Simulation summary

- Sc2TiSiO7 (Cm): DFT-r2SCAN (remark: doubtful) hole mass (harmonic mean over directions) 5.131 m_e
- Li4Ga2AlInO8 (C2): AM05 hole mass (harmonic mean over directions) 1.800 m_e
- Zn5SeTe4 (I-4): DFT-PBEsol hole mass (harmonic mean over directions) 0.190 m_e, shear modulus (Hill average) 24.91 GPa, Young's modulus (Hill average) 64.48 GPa, elastic constant C11 79.67 GPa, elastic constant C12 34.91 GPa
- LaSi2NbO8 (I-4m2): DFT-PBEsol (remark: doubtful) hole mass (harmonic mean over directions) 1.267 m_e